Formula, Space group, Theory, Result
Ca₆Cu₆BiSbP₄, P6̄, r2SCANh, computed band gap 0.38 eV
hafnium titanium molybdenum carbide (HfTi₂Mo₃C₆), R3m, r²SCAN, bulk modulus 308 GPa